Simulation summary

Formula, Case, Theory, Remark, net growth per cycle (GPC) of Rh at 100 °C [atoms/nm²]
"Rh growth on Rh(211) by thermal ALD, half-cycle A: Rh(CH2CHCH2)(CO)2, half-cycle B: N2H4", "doses: 10 Pa for 2 s then 100 Pa for 10 s, with 5 s purges", a mean-field microkinetic model on r2SCAN+rVV10//rev-vdW-DF2 (worse than guessing on published processes), "this model missed its lab check; every site acts as a step edge in the model; the precursor already loosens a ligand as it lands; the model has no sink for the precursor's carbon, so any that stays limits growth; the slab's lower magnetic state isn't used; self-limited growth, with solid C favoured", 0.22